Crystal  Symmetry  Case  Theory  Remark  Result
ordered Ba$_{0.5}$Sr$_{0.375}$Ca$_{0.125}$Te  R$\bar{3}$m  -  TM  -  hole mass (harmonic mean over directions) 0.423 m_e
SrAg2Te2  P-3m1  -  r²SCAN+SOC  -  hole mass (harmonic mean over directions) 0.224 m_e
F$_{4}$Tl$_{2}$Zn  I4/mmm  -  DFT (r2SCAN)  -  hole mass (harmonic mean over directions) 1.631 m_e
Cu3Sc2AlSiSe8  P-4  -  TASK  doubtful  hole mass (harmonic mean over directions) 4.438 m_e
CdCu$_{2}$S$_{2}$Se$_{2}$Si  Fmm2  -  BEEF-vdW  -  hole mass (harmonic mean over directions) 0.440 m_e
ClI$_{2}$InPb  Cmcm  free-standing 2D crystal, 3 layers  SOGGA  -  hole mass (harmonic mean over directions) 0.854 m_e
BIn$_{3}$P$_{4}$  Pmm2  -  DFT (PBEsol)  -  hole mass (harmonic mean over directions) 0.142 m_e; shear modulus (Hill average) 39.28 GPa; Young's modulus (Hill average) 100.8 GPa; highest zone-centre vibration of the computed cell 648.6 cm⁻¹; Poisson's ratio (Hill average) 0.283; longitudinal speed of sound in a polycrystal 5.266 km/s
Ce2S3O  Pn-3m  -  mTASK  -  hole mass (harmonic mean over directions) 0.896 m_e
KNaPdS$_{2}$  Cmc2$_{1}$  -  hybrid DFT (HSE06)  doubtful  hole mass (harmonic mean over directions) 2.067 m_e
BiGaSb$_{2}$Se$_{6}$  Cm  -  r²SCAN+rVV10  -  hole mass (harmonic mean over directions) 0.418 m_e
Ga$_{3}$In$_{3}$SeTe$_{5}$  Cm  -  rVV10  doubtful: the gap is so narrow that the bands may be inverted  hole mass (harmonic mean over directions) 0.146 m_e
At$_{2}$Sn  P6$_{3}$mc  -  DFT-LDA  -  hole mass (harmonic mean over directions) 0.457 m_e
Cs$_{2}$KLi$_{3}$O$_{12}$Se$_{3}$  Imm2  -  DFT (PBEsol)  doubtful  hole mass (harmonic mean over directions) 2.471 m_e
BiSb$_{2}$ScSe$_{6}$  Cm  free-standing 2D crystal, 2 layers  DFT-LDA  doubtful: the gap is so narrow that the bands may be inverted  hole mass (harmonic mean over directions) 0.888 m_e
CdCl$_{2}$SSn  Cmcm  -  TASK  -  hole mass (harmonic mean over directions) 1.689 m_e
ordered Mg$_{0.5}$Cd$_{0.5}$HfTiO$_{5}$  Cm  -  DFT (PBEsol)  doubtful  hole mass (harmonic mean over directions) 5.108 m_e